When the reaction RuCl2(CO)2* → RuCl(CO)2* + Cl* on Ru(0001) is calculated with RPBE//rev-vdW-DF2, the activation barrier from the adsorbed reactant is 0.08 eV.
We ran r2SCAN+rVV10//rev-vdW-DF2 on the surface step BH2OC(CH3)(CHC(CH3)(O))* → BHOC(CH3)(CHC(CH3)(O))* + H* on the Mo(111) surface (remark: the same calculation in rev-vdW-DF2 missed its lab check; the top lies below the separated reactants or products) and found that its activation barrier from the adsorbed reactant is -0.01 eV and its energy of the transition state relative to the gas-phase reactant is -3.49 eV.
We ran RPBE//rev-vdW-DF2 on the decomposition of surface-bound CH3N(C)CH3 to surface-bound CH3N(C)CH2 and hydrogen adatom on Rh(111) and found that its activation barrier from the adsorbed reactant is 1.39 eV.
When dissociation of adsorbed MoOCl into MoCl* and O* on Si-terminated t-MoSi2(112) (tetragonal) is calculated with optB88-vdW//rev-vdW-DF2 (remark: the same calculation in rev-vdW-DF2 missed its lab check), the activation barrier from the adsorbed reactant is 1.00 eV.
When CH3OH(ads) → CH3(ads) + OH(ads) on Ir(111) is calculated with r2SCAN+rVV10//rev-vdW-DF2 (remark: the same calculation in rev-vdW-DF2 missed its lab check), the activation barrier from the adsorbed reactant is 2.31 eV and the energy of the transition state relative to the gas-phase reactant is 1.41 eV.